- ThSi2 (P6/mmm), (10-11) surface, 10.7 Å film: hybrid DFT (HSE06) theoretical electronic band gap 0.0 eV [measured: bulk ThSi2 (β, P6/mmm): band gap = 0 eV (a metal, no gap)]
- rhombohedral GaRh₂Sc₄ (No. 166): DFT-LDA theoretical electronic band gap 0.0 eV
- trigonal TcCs₂F₆(112̄0) surface (No. 164), 6.2 Å slab: hybrid DFT (HSE06) theoretical electronic band gap 0.0 eV
- monoclinic LiP(010) surface (No. 14), 4.9 Å slab: r²SCAN+rVV10 theoretical electronic band gap 0.2 eV